amorphous InGaZnO4 with 6.9 OH per nm², reaction O-H* + TiCl4 → O-TiCl3* + HCl (first ligand exchange), 1.16 nm² cell | r2SCAN+rVV10 (remark: not checked against measurements; one patch of a glass that a learned potential made) | reaction energy for the lowest-energy site found, between separated reactants and separated products: -1.23 eV